Task: estimate the r2SCAN result for intermetallic MnGa₂ (P4/mmm).
Answer: calculated band gap 0.00 eV